[r²SCAN] rhombohedral HfSiC₂ [R3m]: D_calc = 7.309 g/cc, mean nearest-neighbour (NN) spacing = 1.965 Å, a = 3.299 Å, lattice parameter c = 16.68 Å, mean Hf-site bond distance (CN = 4) = 2.126 Å
[PBEsol] hexagonal NaNbS₂ [P6₃/mmc]: D_calc = 4.278 g/cc, mean nearest-neighbour (NN) spacing = 2.562 Å, a = 3.374 Å, lattice parameter c = 14.17 Å, mean Na-site bond distance (CN = 6) = 2.792 Å; vs experimental value: a = 3.336, c = 14.52 Å
[PBEsol] CdTe (cadmium telluride), (110) plane strained biaxially by -1.5%: D_calc = 5.892 g/cc, mean nearest-neighbour (NN) spacing = 2.797 Å, shortest Cd nearest-neighbour distance = 2.797 Å, distance from Cd to its farthest first-shell neighbor = 2.806 Å, strain perpendicular to the (110) plane = 1.449 %; vs experimental value: unstrained CdTe (F-43m): density = 5.85 g/cm³ (polycrystal, hot-pressed)
[PBEsol] rhombohedral ZnSiO₃ (zinc metasilicate) [R-3c]: D_calc = 4.431 g/cc, mean nearest-neighbour (NN) spacing = 1.696 Å, a = 5.028 Å, lattice parameter c = 14.53 Å, mean Si-site bond distance (CN = 3) = 1.595 Å; vs experimental value: ZnSiO3 (amorphous): density = 3.86 g/cm³ (glass)